First-principles data

| Crystal | Space group | Case | Method | Remark | Result | experiment |
|---|---|---|---|---|---|---|
| tetragonal RuCo₂Al₃(110) | P4/mmm, #123 | 8.2 Å film | DFT (r2SCAN) | doubtful: the cells may be in different spin or electronic states, so their differences needn't come from the stated change | D(E) averaged from about 0.2 eV below to about 0.2 eV above E_F 0.633 states/eV per atom | - |
| BaTiV2O8 | C2/m | - | hybrid DFT (HSE06) | - | theoretical largest energy gap near the Fermi level 3.857 eV; theoretical electronic gap between occupied and empty levels 3.857 eV | - |
| Cu2ZnSiSe4 | Pmn21 | - | r2SCAN+rVV10 | - | theoretical largest energy gap near the Fermi level 0.944 eV; theoretical electronic gap between occupied and empty levels 0.944 eV | band gap 2.2 eV (orthorhombic, wurtzite-derived) |
| tetragonal Ga₂S₂Se | I4₁md, #109 | Hg dopant on a Ga site (Hg_Ga), 1 in 12 | DFT (LDA) | doubtful: it includes the strain energy of another functional's geometry | substitution energy 2.27 eV | - |
| NbAu2Ag | - | (110) film, about 8 Å thick | DFT (r2SCAN) | - | D(E) averaged from about 0.2 eV below to about 0.2 eV above E_F 0.805 states/eV per atom | - |
| rhombohedral Hf₆NbC₇ | R-3m, #166 | neutral C vacancy (V_C) (site 4 of 4), 42-atom cell | DFT (r2SCAN) | - | average outward movement of the atoms coordinating the defect site 0.100 Å; largest host-atom relaxation distance 0.100 Å | - |
| Y8C3N | R-3m | neutral Y vacancy (next to 2 C and 1 N), 24-atom cell, from the pure elements | hybrid DFT (HSE06) | doubtful: it includes the strain energy of another functional's geometry | energy of formation 3.46 eV | - |
| hexagonal La₃RhZn₃Ge₂ | P-62m, #189 | - | PET-MAD-S 1.6 (machine-learned potential) | - | cell volume per atom 21.7 Å^3/atom | - |
| tetragonal SrLa₂Bi₉ | P4/mmm, #123 | Ge dopant on a Bi site (Ge_Bi) (site 2 of 4), 1 in 18 | optB86b-vdW | - | D(E) averaged from about 0.4 eV below to about 0.4 eV above E_F 0.561 states/eV per atom | - |
| rhombohedral Y₈GaSb₃Te₄ | R-3m, #166 | neutral Ga-on-Sb antisite defect (Ga_Sb), 32-atom cell | DFT (LDA) | - | D(E) averaged from about 0.4 eV below to about 0.4 eV above E_F 0.336 states/eV per atom | - |
| monoclinic Ba₂ScP₂ | C2/c, #15 | As dopant on a P site (As_P), 1 in 12 | hybrid DFT (HSE06) | - | substitution energy -0.07 eV | - |
| La2MnPt3As4 | P-4m2 | - | DFT (r2SCAN) | not the ground state | unit cell dimension a 4.448 Å; c lattice constant 10.06 Å | - |